- c-trizirconium tetranitride, Mn replacing Zr (Mn_Zr), 1/12 substitution: DFT-PBEsol (remark: doubtful: the moment doesn't fit the electron count, so bands are partly filled on this k-mesh) net spin magnetisation per cell 3.225 μ_B, maximum local spin moment 3.007 μ_B
- Ru2SrSiP(100) surface (space group I4mm), 8.2-Å-thick slab: DFT-r2SCAN DOS within ~0.2 eV of EF 0.527 states/eV per atom
- ZrY3O (space group Pm-3m): DFT-HSE06 DOS within ~0.4 eV of EF 1.042 states/eV per atom
- D019 GaFe3 (space group P6_3/mmc), Li replacing Ga (Li_Ga), 1/6 substitution: DFT-PBEsol unit-cell parameter a 5.086 Å, lattice parameter c 4.101 Å, mean distance between the dopant and its 12 nearest neighbours 2.541 Å, lattice volume change on a per-atom basis -0.520 %
- TaTe4 (space group C2/c), As substituting for Ta, 1 in 6: DFT-r2SCAN ΔE_sub 2.4 eV
- W3V2Ta (space group P4/mmm), neutral C interstitial (C_i), 24 atoms per supercell, pure elements as reference: r²SCAN+SOC formation energy -0.5 eV
- stannite CCdTS: DFT-HSE06 theoretical occupied-unoccupied gap 1.111 eV
- Mo5Nb6Ge(001) surface (space group Immm), 13.5-Å-thick slab: r²SCAN+SOC DOS within ~0.2 eV of EF 0.756 states/eV per atom
- SnIn2ZnAs4 (space group I-42m), Ga replacing Zn (Ga_Zn), 1/4 substitution: DFT-r2SCAN (remark: doubtful) ΔE_sub 0.5 eV
- Pt2CoW (space group Cmcm): DFT (LDA) net magnetic moment μ 0.1 μ_B/atom
- Al2Fe (space group Fddd), neutral Fe vacancy defect (Vac_Fe), supercell of 48 atoms: DFT-r2SCAN average outward displacement of the defect's nearest neighbors 0.000 Å, maximum host-atom displacement 0.117 Å
- PtPd2Te3Se3 (space group P3m1), (11-20) surface, 3.9 Å film: DFT-PBEsol surface energy 0.6 J/m²
- MgIn2Ga (space group I-4m2), (110) surface, 8.8 Å film: DFT-r2SCAN DOS within ~0.2 eV of EF 0.435 states/eV per atom
- double perovskite strontium yttrium tantalate(010) surface, 5.9-Å-thick slab: DFT (LDA) electron affinity 1.6 eV
- NdO2 (space group C2/m), (010) surface, 4.0 Å film: HISS net magnetic moment μ 1.0 μ_B/atom
- Hf8C2N3 (space group C2/m), neutral N vacancy defect (Vac_N) (site 1 of 2), supercell of 26 atoms: DFT-HSE06 DOS within ~0.4 eV of EF 0.367 states/eV per atom
- W3S4Te2 (space group Cm): r²SCAN+D3(BJ) unit-cell parameter a 13.32 Å, b lattice parameter 3.288 Å, lattice parameter c 10.11 Å, theoretical density 8.422 g/cc, ⟨dNN⟩ 2.472 Å, conventional-cell β 123.6 °
- MgPbSnSe3 (space group P3m1), (11-20) surface, 4.1 Å film: DFT-HSE06 theoretical band gap 2.6 eV
- Rh10CrV (space group Cm): DFT-PBEsol volume per atom 13 Å^3/atom
- BiFeBa2O6(110) surface (space group Fm-3m), 5.8-Å-thick slab: DFT-HSE06 (remark: not the ground state) net magnetic moment μ 0.3 μ_B/atom
- PdTi2N(11-20) surface (space group R-3m), 5.9-Å-thick slab: DFT-HSE06 (remark: doubtful: it includes the strain energy of another functional's geometry) surface energy 2.1 J/m²
- Fe2GeO5 (space group Cmcm), (001) surface, 14.2 Å film: DFT-r2SCAN ionization potential 6.5 eV
- In4Au5Ni(010) surface (space group C2/m), 8.0-Å-thick slab: HISS (remark: doubtful: it includes the strain energy of another functional's geometry) surface energy 0.7 J/m²
- Mg3Al2Si3O12 (space group Ia-3d), neutral Al-on-Si antisite, 80-atom cell, from the pure elements: optB86b-vdW (remark: doubtful: it includes the strain energy of another functional's geometry) formation energy 2.4 eV